alpha-GaN, Cd(Ga)–F(N) center, charge -1 by r²SCAN (remark: such values missed their lab check, which had only other elements) -> initial-state shift in Ga 2p core-electron binding energy (ΔCEBE) from its perfect-crystal value, for a single atom 2.2 Å from the defect center 0.06 eV, initial-state shift in Ga 2p core-electron binding energy (ΔCEBE) from its perfect-crystal value, for a single atom 2.4 Å from the defect center -0.59 eV, initial-state shift in Ga 2p core-electron binding energy (ΔCEBE) from its perfect-crystal value, for a single atom 2.5 Å from the defect center 0.16 eV, initial-state shift in Ga 2p core-electron binding energy (ΔCEBE) from its perfect-crystal value, for a single atom 3.1 Å from the defect center -0.47 eV, initial-state shift in Ga 2p core-electron binding energy (ΔCEBE) from its perfect-crystal value, for a single atom 3.2 Å from the defect center -0.52 eV, initial-state shift in Ga 2p core-electron binding energy (ΔCEBE) from its perfect-crystal value, for a single atom 3.4 Å from the defect center -0.53 eV
zinc-blende GaAs (F-43m), Cu on Ga's site next to a vacancy of As, charge -1 by r²SCAN (remark: such values missed their lab check, which had only other elements; one k-point can split like atoms by about 0.3 eV) -> initial-state E_B(defective) − E_B(pristine) for Ga 2p, averaged over 2 atoms 2.8 Å from the defect center 0.26 eV, initial-state shift in Ga 2p core-electron binding energy (ΔCEBE) from its perfect-crystal value, for a single atom 3.5 Å from the defect center 0.49 eV, initial-state E_B(defective) − E_B(pristine) for Ga 2p, averaged over 4 atoms 4.1 Å from the defect center -0.43 eV, initial-state shift in Ga 2p core-electron binding energy (ΔCEBE) from its perfect-crystal value, for a single atom 4.8 Å from the defect center -0.35 eV, initial-state E_B(defective) − E_B(pristine) for Ga 2p, averaged over 2 atoms 4.9 Å from the defect center -0.34 eV
zinc-blende GaP (F-43m), O on P's site next to interstitial H, charge 0 by r²SCAN (remark: such values missed their lab check, which had only other elements; one k-point can split like atoms by about 0.3 eV) -> initial-state E_B(defective) − E_B(pristine) for Ga 2p, averaged over 3 atoms 2.2 Å from the defect center 0.52 eV, initial-state shift in Ga 2p core-electron binding energy (ΔCEBE) from its perfect-crystal value, for a single atom 2.5 Å from the defect center -0.98 eV, initial-state shift in P 2p core-electron binding energy (ΔCEBE) from its perfect-crystal value, for a single atom 3.7 Å from the defect center 0.10 eV, initial-state E_B(defective) − E_B(pristine) for P 2p, averaged over 3 atoms 3.9 Å from the defect center -0.16 eV, initial-state E_B(defective) − E_B(pristine) for P 2p, averaged over 3 atoms 4.0 Å from the defect center -0.06 eV, initial-state E_B(defective) − E_B(pristine) for Ga 2p, averaged over 3 atoms 4.6 Å from the defect center -0.06 eV
zinc-blende GaSb (F-43m), S on Sb's site, charge +1 by r²SCAN (remark: such values missed their lab check, which had only other elements; one k-point can split like atoms by about 0.3 eV) -> initial-state E_B(defective) − E_B(pristine) for Ga 2p, averaged over 2 atoms 2.5 Å from the defect center 0.76 eV, initial-state E_B(defective) − E_B(pristine) for Ga 2p, averaged over 2 atoms 2.6 Å from the defect center 0.76 eV, initial-state E_B(defective) − E_B(pristine) for Sb 3d, averaged over 11 atoms 4.3 Å from the defect center 0.22 eV